Simulation summary

| Compound | Space group | System | Functional | Remark | Result |
|---|---|---|---|---|---|
| SiH2Cl2/α-Al2O3(1-102) adsorption system, bare surface | - | undissociated, 0.82 molecules/nm² | rev-vdW-DF2//r2SCAN+rVV10 | not checked against measurements | adsorption energy (negative if bound) -1.99 eV |
| non-crystalline In–Ga–Zn oxide with [In]:[Ga]:[Zn] = 1:3:2 | - | O atom (neighbours Ga at 1.86 Å (which has 4 O), Ga at 2.04 Å (5 O), Zn at 2.14 Å (5 O), In at 2.41 Å (6 O); 2.33 Å from the defect) at an O vacancy (charge +2; the missing O was bonded to 2 Ga and 1 Zn; nearest metals Ga at 2.0 Å, Zn at 2.2 Å, Ga at 2.2 Å, Ga at 2.9 Å and Ga at 2.9 Å) | r2SCAN | such values missed their lab check; a learned potential made the glass | quadrupole coupling C_Q of ¹⁷O -2.40 MHz; field-gradient asymmetry η 0.49 |
| 2H-MoSe2 | P63/mmc | Be on Mo's site | DD-RSH-CAM | - | highest stable charge 0.00 e; lowest stable charge -2 e |
| In_Si point defect close to the interface of amorphous SiO2 on amorphous InGaZnO4 | - | 2.1 Å into the amorphous SiO2 from interface 1, at a site bonded to 4 O, Fermi level at the VBM of amorphous InGaZnO4, against tetragonal In and Si | HISS | one site in one model; includes a wider rearrangement of the stack; a hybrid's energy for a metal is a doubtful reference; not checked against measurements | formation energy (charge -1) 9.45 eV |
| Si(100) (2×1) surface with two H per dimer, one on each dimer atom | - | reaction Si-H* + VO(OiPr)3 → Si-VO(OiPr)2* + iPrOH (ligand exchange on a hydrogen-ended surface), 1.18 nm² surface cell | rev-vdW-DF2//r2SCAN+rVV10 | not checked against measurements; crowded by its periodic images | activation barrier (from the adsorbed state) 1.49 eV; transition-state energy (relative to the separated reactants) 0.80 eV; reverse barrier (from the adsorbed products) 0.44 eV; overall barrier (largest rise from any state to a later one, desorption included) 1.49 eV |
| (Si2O)≡Si• + H near the interface of Hf0.5Zr0.5O2/SiO2 on Si(001) | - | 0.6 Å deep in Si, interface 1, top SiO2/Si(001) interface | r2SCAN | one site in one model; a lower structure may be missing; the same calculation in HSE06 missed its lab check | passivation reaction energy (negative if exothermic) exchanging atoms with H2 molecules (Fermi level at mid-gap of Si) -1.21 eV |
| cubic Y2O3 | Ia-3 | Fe on Y's site, charge -2, spin 3/2, on the Y site with 6 O at a mean 2.28 Å, about C1 symmetry, nucleus: O with 4 Y at 2.23 to 2.30 Å, 3.77 Å from the atom with the most spin | r2SCAN on HSE06 geometries | in a test radical the isotropic part was over 25% off the all-electron value | isotropic ¹⁷O hyperfine coupling a 2.33 MHz; axial ¹⁷O hyperfine coupling b (A∥ = a + 2b) 0.32 MHz |
| Hf substituting for Si near the interface between HfO2 and Si(001) | - | 1.3 Å into the Si from interface 2, the lower (001) face of Si against HfO2, at a site bonded to 4 Si | HISS | one site in one model; includes a wider rearrangement of the stack | effective correlation energy U (charge -1) -0.10 eV |
| interstitial oxygen near the interfaces of a HfO2/SiO2 bilayer dielectric on Si(001) | - | 0.9 Å into the amorphous HfO2 from interface 2, the first interface of SiO2 with HfO2, bonded to 1 Hf + 1 O + 1 Si at charge 0, bonded to 1 Hf + 2 Si at charge -2 | HSE06 | one site in one model; one charge is only metastable; includes a wider rearrangement of the stack; the defect moves or rebonds away from this site; not converged with the cell's size; its depth differs with its charge; this method missed its lab check; includes rebonding | mass-weighted displacement ΔQ between the charge states (0/-2) 20.6 amu^½ Å |
| NiSi2 | Fm-3m | Au on Si's site | optB86b-vdW on r2SCAN geometries | not checked against measurements | solution energy (against bulk Au and bulk Si) 0.10 eV |
| SiH2Cl2 adsorbed on the clean anatase TiO2(001) surface | - | undissociated, 0.78 molecules/nm² | r2SCAN+rVV10 | partly dissociated, with a bond stretched by over 18%; the real surface's reconstruction is left out; the surface is metastable, as it has a lower form; at best metastable, as a reacted form is lower in r2SCAN+rVV10 | deformation energy of the surface 1.31 eV; deformation energy of the adsorbate 2.70 eV; interaction energy of the deformed adsorbate and surface -6.01 eV; nonlocal dispersion term of the adsorption energy -0.33 eV; zero-point energy change on adsorption 0.05 eV; highest harmonic wavenumber of the adsorbate 2256 cm-1 |
| amorphous InGaO_x (In/Ga = 3/1) | - | Ga atom (bonded to 5 O; 3.39 Å from the defect) at interstitial H (charge -1; as H on metal; nearest metals In at 1.9 Å, In at 2.0 Å, Ga at 2.7 Å, In at 3.2 Å and In at 3.2 Å) | LAK on r2SCAN geometries | such values missed their lab check; a learned potential made the glass; usually not the lowest form at this charge; includes a lasting rearrangement of the glass | quadrupole coupling C_Q of ⁷¹Ga -17.2 MHz |
| zircon (ZrSiO4) | - | chlorine diffusing interstitially, path: the lowest for long-range travel along one line, charge +1 | r2SCAN | a rival form or path lies close; not checked against measurements | migration volume (positive if pressure raises the barrier) 3.6 Å³; slope of the migration barrier with tensile biaxial strain in the (001) plane -121 meV/%; slope of the migration barrier with tensile strain under uniaxial stress along [100] (minimum over orientations) -184 meV/%; slope of the migration barrier with tensile strain under uniaxial stress along [100] (maximum over orientations) 68 meV/% |
| (2×1)-reconstructed Ge(100) surface with one Ge–OH and one Ge–H per dimer, all Ge–OH on the same side of the row | - | In atom (in C2H6In; bonded to 2 C, and to 2 O of the surface) of the adsorbed product of the step O-H* + InMe3 → O-InMe2* + CH4, adsorbed at a surface density of 0.78 × 10¹⁴ per cm² | HSE06 ΔSCF on r2SCAN+rVV10 geometries | its lab check passed, but had no case like this; its calibration, in a metal, may not carry over; the product may have lower forms | core-level In 3d5/2 binding energy (from the vacuum level of the adsorbate-free surface, calibrated to one measured line) 449.19 eV |
| zinc telluride (ZnTe) | - | point defect Sb_Zn, net magnetization 1 μB (q = 0), 0 μB (q = -1) | HSE06 + one-dimensional multiphonon theory | one vibration describes it poorly; such values missed their lab check badly, and real capture can be far faster | direct multiphonon capture cross-section at 300 K (electron capture at charge 0) 1.6e-18 cm²; direct multiphonon capture cross-section at 150 K (electron capture at charge 0) 5.2e-19 cm²; direct multiphonon capture cross-section at 450 K (electron capture at charge 0) 3.1e-18 cm²; direct multiphonon capture coefficient at 300 K (electron capture at charge 0) 5.3e-11 cm³/s; activation energy of the capture cross-section near 300 K (electron capture at charge 0) 0.05 eV |
| gas-phase ligand-exchange reaction Co(CH2CHCH2)(CO)3 + SiH(CH3)3 → CoH(CO)3 + Si(CH2CHCH2)(CH3)3 | - | - | ωB97M-V//ωB97X-D3(BJ) | not checked against measurements | activation enthalpy at 298 K (from separated reactants, singlet path) 126.4 kJ/mol |